Cu2CdSiSe4 (space group Pmn21) by r2SCAN meta-GGA => electronic permittivity 8.15, lowest optical vibration at Γ 41 cm⁻¹, highest vibration at Γ, with the longitudinal shift 423 cm⁻¹, polar coupling factor 1/ε∞ − 1/ε0 0.0285
Ba3MgTa2O9 (space group P-3m1) by r2SCAN meta-GGA => electronic permittivity 4.26, lowest optical vibration at Γ 100 cm⁻¹, highest vibration at Γ, with the longitudinal shift 812 cm⁻¹
double perovskite Sr$_{2}$LuRuO$_{6}$ by HSE06, on the structure from r2SCAN => electronic permittivity 4.92
GaP by r2SCANh => electronic permittivity 8.88, lowest optical vibration at Γ 364 cm⁻¹, highest vibration at Γ, with the longitudinal shift 403 cm⁻¹ [expt.: electronic permittivity 9.075 (single crystal)]
Ba3Mo2O7 (space group I4/mmm) by HSE06, on the structure from r2SCAN+U => electronic permittivity 5.92
ordered Mg$_{0.25}$Cd$_{0.75}$S (space group P$\bar{4}$3m, #215) by HSEsol => electronic permittivity 4.85, lowest optical vibration at Γ 57 cm⁻¹, highest vibration at Γ, with the longitudinal shift 368 cm⁻¹
stannite Cu$_{2}$BeSnS$_{4}$ by r2SCAN meta-GGA => electronic permittivity 8.85
ordered Mg$_{0.5}$Hg$_{0.5}$Se (space group I$\bar{4}$2d, #122) by HSEsol => electronic permittivity 6.19, lowest optical vibration at Γ 32 cm⁻¹, highest vibration at Γ, with the longitudinal shift 313 cm⁻¹
Tl2CdGeTe4 (space group I-42m) by HSE06 hybrid DFT => electronic permittivity 10.30, lowest optical vibration at Γ 20 cm⁻¹, highest vibration at Γ, with the longitudinal shift 234 cm⁻¹
Ba2ZnWO6 (space group Fm-3m) by r2SCANh => electronic permittivity 4.37, lowest optical vibration at Γ 122 cm⁻¹, highest vibration at Γ, with the longitudinal shift 831 cm⁻¹
grossular garnet Ca$_{3}$Al$_{2}$Si$_{3}$O$_{12}$ by r2SCAN meta-GGA => electronic permittivity 3.05, lowest optical vibration at Γ 153 cm⁻¹, highest vibration at Γ, with the longitudinal shift 1008 cm⁻¹, mean frequency of the polar vibrations 309 cm⁻¹
Zn$_{3}$Al$_{2}$Te$_{6}$ (space group C2, #5) by HSEsol => electronic permittivity 7.36, lowest optical vibration at Γ 53 cm⁻¹, highest vibration at Γ, with the longitudinal shift 360 cm⁻¹
Mn$_{2}$Te$_{3}$O$_{8}$ (space group C2/c, #15) by HSE06, on the structure from r2SCAN+U => electronic permittivity 3.75
Na2Ge(OH)6 (space group P-3) by r2SCAN meta-GGA => electronic permittivity 2.47
Cu2CdGeSe2S2 (space group Pmn21) by r2SCAN meta-GGA => electronic permittivity 9.24, lowest optical vibration 44 cm⁻¹, highest vibration at Γ, with the longitudinal shift 364 cm⁻¹, largest principal refractive index 3.12, mean Born charge of Ge 2.67 e
Zr2Se3S3 (space group Pm) by r2SCAN meta-GGA => electronic permittivity 8.56